DFT results

| formula | space group | case | functional | remark | result |
|---|---|---|---|---|---|
| LaPdSn2 | Cmcm | (100) surface, 9.0 Å film | MACE-MPA-0 (machine-learned potential) | - | surface energy 0.84 J/m² |
| monoclinic Lu2Zr2O7(110) slab | C2/m | t_film = 10.9 Å | HSE06 | - | ionization energy 7.54 eV |
| trigonal Y2H2ClI3 | P3m1 | neutral iodine antisite on the chlorine site (I_Cl), 32-atom supercell, referenced to the pure elements | PET-OMat-S+D3(BJ) (machine-learned potential) | - | formation energy 1.10 eV |
| monoclinic NaMn3O6(010) slab | C2/m | t_film = 8.4 Å | r2SCAN | - | magnetic moment 1.00 μB per atom |
| MgGe2I6 | C2/m | sheet, 2 layers | rSCAN | - | electron affinity 3.42 eV |
| V3Mn2Al2 | R-3m | (10-11) surface, 7.0 Å film | r2SCAN | doubtful | magnetic moment 0.61 μB per atom |
| monoclinic Mg2Sn2GeO8 | C2/m | gallium-for-tin substitution (Ga_Sn), substitution level 1/4 | OFR2 | doubtful: it includes the strain energy of another functional's geometry | substitution energy 1.07 eV |
| orthorhombic AgMnSnSe4 | Imma | neutral tin self-interstitial (Sn_i), supercell of 28 atoms | PBEsol | - | largest shift of a host atom 2.143 Å |
| Ir2CoNi | - | (100) film, ca. 7 Å thick, outermost cobalt exchanged for platinum | HSE06 | - | calculated band gap 0.00 eV |
| V4N3 | Fmmm | - | r2SCAN | - | lattice constant a 5.749 Å; lattice constant b 5.756 Å; lattice constant c 7.967 Å; density 6.192 g/cm³; mean distance to the nearest neighbour 2.009 Å; mean distance from V to its 4 nearest neighbours 2.023 Å |
| trigonal Sc2ZrN3(10-10) slab | P-3m1 | t_film = 8.3 Å | r²SCAN+SOC | - | work function 3.91 eV |
| tetragonal Ba12Al2Zn | I4/m | - | PBEsol | - | transverse speed of sound in a polycrystal 1.407 km/s; elastic Debye temperature 128.3 K |
| LiBa5Nb4O15 | R-3m | - | HSE06 | - | density of states within about 0.4 eV of the Fermi level 0.141 states/eV per atom |
| rhombohedral ordered Rb0.5K0.5SrI3 | R3 | neutral argon interstitial defect (Ar_i), supercell of 30 atoms | HSE06 | - | calculated widest gap near the Fermi level 5.127 eV; calculated gap between filled and empty levels 5.127 eV |
| monoclinic ordered Ge0.5Si6.5C | Cm | gallium-for-silicon substitution (Ga_Si) (site 1 of 10), substitution level 1/26 | r2SCAN | - | density of states within about 0.4 eV of the Fermi level 0.121 states/eV per atom |
| trigonal Sc3MnAl3Si2 | P31m | - | HSE06 | not the ground state | density of states within about 0.4 eV of the Fermi level 0.407 states/eV per atom; spin polarisation near the Fermi level -16.12 %; largest spin moment on one atom 3.550 μB |
| orthorhombic Pt5Cu | Cmmm | - | BEEF-vdW | - | density of states within about 0.2 eV of the Fermi level 1.112 states/eV per atom |
| Y3Pd8Cu | Cm | neutral Pd vacancy (site 2 of 4), 36-atom cell, from the pure elements | MS-PBEl | doubtful: it includes the strain energy of another functional's geometry | formation energy 2.10 eV |
| tetragonal Nb5SiAs2 | I4/mcm | - | PBEsol | - | density of states within about 0.4 eV of the Fermi level 0.543 states/eV per atom; shear modulus (Hill average) 107.1 GPa; Young's modulus (Hill average) 273.2 GPa; elastic constant C11 377.9 GPa; elastic constant C12 143.8 GPa; elastic constant C13 127.2 GPa |
| tetragonal Ag9Cu(101) slab | P4/m | t_film = 10.1 Å | HSE06 | - | work function 3.94 eV |
| trigonal MoMnGaC(11-20) slab | P-3m1 | t_film = 4.4 Å | PBEsol | - | work function 4.21 eV |
| Mo3S5Te | - | neutral vacancy on the sulfur sublattice (V_S) (site 4 of 5) in a sheet, 27-atom supercell, referenced to the pure elements | PBEsol | - | formation energy 2.91 eV |
| trigonal Cd5ZnSe2Te4 | P3m1 | - | r²SCAN0 | - | calculated widest gap near the Fermi level 2.077 eV; calculated gap between filled and empty levels 2.077 eV |
| orthorhombic YSc2In3N6 | Pmm2 | arsenic-for-nitrogen substitution (As_N) (site 3 of 6), substitution level 1/12 | HSE06 | - | calculated widest gap near the Fermi level 1.146 eV; calculated gap between filled and empty levels 1.146 eV |
| rhombohedral ordered Ca2NCl0.5I0.5(11-20) slab | R-3m | t_film = 3.7 Å | LDA | - | electron affinity 1.23 eV |
| monoclinic Ti5Pt3Ni2Ge5 | C2 | indium-for-germanium substitution (In_Ge) (site 1 of 3), substitution level 1/10 | HSE06 | - | substitution energy 1.78 eV |
| monoclinic Li2PbSnS2Se2 | C2 | arsenic-for-sulfur substitution (As_S), substitution level 1/8 | SevenNet-0 (machine-learned potential) | - | substitution energy 1.42 eV |
| orthorhombic Ti5Pt3 | Cmmm | zinc-for-platinum substitution (Zn_Pt) (next to 4 Pt and 8 Ti), substitution level 1/12 | r2SCAN | - | lattice constant a 7.932 Å; lattice constant b 8.140 Å; lattice constant c 3.899 Å; mean distance from the doped site to its 12 nearest neighbours 2.793 Å; change in volume per atom -0.214 % |
| fergusonite LuNbO4 | - | vanadium-for-niobium substitution, substitution level 1/4 | r2SCAN | - | lattice constant a 7.148 Å; lattice constant b 10.86 Å; lattice constant c 5.073 Å; mean distance from the doped site to its 4 nearest neighbours 1.736 Å; change in volume per atom -0.674 % |
| tetragonal V3CoNi2(110) slab | P4/mmm | t_film = 3.5 Å | r²SCAN+rVV10 | - | work function 4.41 eV |
| Mg2Co3Ga | - | (10-10) film, approximately 8 Å thick, indexed in the ordered unit cell, with Fe on the outermost Co sites | r2SCAN | - | magnetic moment 0.85 μB per atom |
| HfTiZr4Ga4 | P4/m | - | LDA | doubtful: it includes the strain energy of another functional's geometry | formation energy -0.55 eV per atom |